tetragonal (P42/nmc) Hf0.5Zr0.5O2 co-doped with 6.25 at.% Sr and 12.5 at.% Ta (cation basis), no applied stress, one SQS realization with cell contents Hf13Zr13Ta4Sr2O64 | LDA (remark: not checked against measurements; the tetragonal cell is distorted, and is tetragonal only on average) | mean high-frequency relative permittivity: 5.43
a Ga vacancy near the interface of pseudomorphic In0.5Ga0.5As on InP(001), 2.3 Å into the In0.5Ga0.5As from interface 1, at a site bonded to 4 As | HISS (remark: one site in one model; shallow levels aren't counted; the defect moves or rebonds away from this site) | most stable defect charge state with the Fermi energy at the valence-band maximum of In0.5Ga0.5As: 3 e | stable defect charge state at EF = EC of In0.5Ga0.5As: -3 e
reaction of HF and H3O⁺ in water with Si(SiH3)(OH)2-H that breaks its Si-H bond (a cluster representing silicon), 3 additional explicit water molecules, 1 M preassociated etchant, associative pathway | DLPNO-CCSD(T)/CBS//B3LYP-D4 plus ωB97M-V/SMD solvation (remark: this method missed its lab check) | overall free-energy barrier ΔG‡ (25 °C, largest climb from the reactants or any earlier minimum): 72.9 kJ/mol | base-10 logarithm of the per-bond Eyring rate in s⁻¹ at 25 °C and a pre-associated etchant concentration of 1 mol L⁻¹: 0.0
CH3Cl(ads) → CH3(ads) + Cl(ads) on Al/Cu-terminated θ-CuAl2(101) | harmonic transition-state theory on RPBE//rev-vdW-DF2 | log₁₀ of the forward rate constant kf (s⁻¹) at 200 °C: 3.5 | log₁₀ of the forward rate constant kf (s⁻¹) at 300 °C: 5.0 | log₁₀ of the forward rate constant kf (s⁻¹) at 400 °C: 6.0 | log₁₀(k_−1/s⁻¹), reverse step, per site with θ = 1 for each reacting adsorbate, T = 300 °C: -9.5 | log10 of the reactive uptake coefficient per gas-surface collision at T = 300 °C: -10.6
ZrF4 in its bulk form (space group C2/c), etch reaction ZrF4(s) + 4 Htfac(g) → Zr(tfac)4(g) + 4 HF(g) (tfac = trifluoroacetylacetonate) | ωB97M-V//r2SCAN+rVV10 (remark: only r2SCAN+rVV10 has a lab check's verdict) | overall ΔE per removed atom: 2.00 eV
an extra Ag atom in amorphous In2O3, mean over cells' lowest sites | r2SCAN (remark: not checked against measurements; a learned potential made the glass) | trap level Et − Ev (+2/+1): 0.46 eV
breaking of the Ti-O bond in a cluster model of TiO2, Ti(OH)3-OTi(OH)3, on reaction with OH⁻ in the aqueous phase, microsolvated by 6 additional H2O, c(etchant) = 1 mol/L, bond hydrolysis | ωB97M-V/C-PCM//B3LYP-D4 (remark: this method missed its lab check; includes the metal's uptake of water; the metal may hold too few waters; forms with a further bridge, which can be much lower, were left out) | ΔGRC relative to isolated reactants (T = 25 °C): -52.1 kJ/mol | Gibbs energy of activation Δ‡G from separated reactants (titanium–oxygen bond cleavage, T = 25 °C): -16.4 kJ/mol | relative free energy of the product complex (PC) at 25 °C, with the sum of the isolated reactants set to zero: -25.6 kJ/mol
gas-phase dissociative electron attachment e⁻ + Pt(MeCp)HMe2 → Pt(MeCp)HMe⁻ + CH3 | r2SCAN-D4//ωB97X-D3(BJ) (remark: not checked against measurements) | thermodynamic energy threshold E_thr at 0 K: 0.67 eV
cation–anion codoped Pca2₁ Hf0.5Zr0.5O2 (Y on 3.12% of cation sites, F on 1.56% of anion sites), unstressed, a single quasi-random Zr16Hf15YO63F supercell, uniform P reversal in which polar and spacer layers trade places | r2SCAN (remark: the same calculation in r2SCAN+rVV10 missed its lab check; another path to the same state is lower; real films switch at far lower fields) | intrinsic coercive field for forward switching, from the steepest slope of the energy path: 13.6 MV/cm | ideal coercive field from the steepest point of the switching energy profile, backward: 11.4 MV/cm
In-Ga-Zn oxide (amorphous, 3:1:1 metal atomic ratio), O atom (bonded to 1 In, 1 Ga and 2 Zn; 3.56 Å from the defect) at an O vacancy (charge +2; the missing O was bonded to 2 In and 2 Zn; nearest metals In at 2.0 Å, In at 2.2 Å, Zn at 2.6 Å, Zn at 2.9 Å and Zn at 3.1 Å) | r2SCAN (remark: not checked against measurements; a learned potential made the glass; includes a lasting rearrangement of the glass; without the cell's charged background, about 0.2 eV higher per unit of positive charge; with the core hole its sign may differ) | initial-state O 1s core-level binding energy shift relative to the O average in the defect-free film: -0.15 eV | change in the atom's initial-state O 1s binding energy on introducing the defect: 0.01 eV
a free-standing (0001) film of 7 cation layers cut from wurtzite (P63mc) AlN, 2×2 cell, with 3 × (OH⁻ added on the positive face and H⁺ added on the negative face), doped with 1 La for Al per 33 Å² cell, dopants in the outermost cation layer at the polarization's negative face | one-shot HSE06 on r2SCAN+rVV10 orbitals and geometries (remark: not checked against measurements; includes a lasting rearrangement of the host; sensitive to the arrangement of H; the k-mesh can miss a band edge) | ionisation potential at the positive polar surface: 6.02 eV | ionisation energy at the polarisation's negative face: 2.16 eV | EA of the positively polarized surface: 4.78 eV | Eea (negatively polarised face): 0.92 eV | theoretical band gap (counting any surface states): 1.24 eV
the gas-phase oxidative addition Rh(MeCp) + CH4 → RhH(MeCp)(CH3) | ωB97M-V//ωB97X-D3(BJ) (remark: this method missed its lab check on transition metals' reaction enthalpies) | heat of reaction ΔH at 298 K: -51.2 kJ/mol | free enthalpy of reaction ΔrG at 100 °C and 1 bar: 4.4 kJ/mol | free enthalpy of reaction ΔrG at 200 °C and 1 bar: 19.5 kJ/mol | free enthalpy of reaction ΔrG at 300 °C and 1 bar: 34.4 kJ/mol | free enthalpy of reaction ΔrG at 400 °C and 1 bar: 49.0 kJ/mol